Computed values

Formula  Space group  Case  Functional  Result
Pb3TeO4I2  Amm2  (010) surface, 8.6 Å film  PBEsol  surface energy 0.54 J/m2
Zr2NiZn3  P63/mmc  -  HSE06  calculated band gap 0.00 eV
BiSrO2Br  P21/m, monoclinic  -  HSE06  calculated widest gap near the Fermi level 4.624 eV; calculated gap between filled and empty levels 4.624 eV
AcSCl  F-43m  (110) surface, 12.3 Å film  r2SCAN  ionization potential 5.13 eV
3R-CuScO2(11-20)  -  d_slab = 4.8 Å  LDA  electron affinity 2.31 eV
Zr4NbC2N3  R3m  -  HSE06  formation energy -1.38 eV/atom
AlRu2Ce2  -  slab model of the (010) surface, ca. 10 Å thick, outermost cerium exchanged for lanthanum  PBEsol  calculated band gap 0.00 eV
Ni2PdCo(11-20)  R3m, rhombohedral  d_slab = 5.1 Å  r2SCAN  work function 4.48 eV